compound; case; theory; bond distance of the new Si-C bond in the product state [Å]; bond distance of the new H-C bond in the product state [Å]
otherwise H-terminated 4H-SiC(000-1); reaction SiH3CH3(g) → SiH2CH3* + H* (dissociative adsorption) at two neighbouring top atoms (bare C and bare C), 0.98 nm² surface cell; r²SCAN+rVV10; 1.87; 1.10